Compound & Functional & Interfacial work of separation [J/m2] & Shortest interatomic distance across the interface [Å] & CPD [eV] \\
\hline
Fe3Al(111) (Fm-3m)/NbB2(0001) (P6/mmm) junction & r2SCAN+rVV10 & 4.34 & 1.85 & -2.62 \\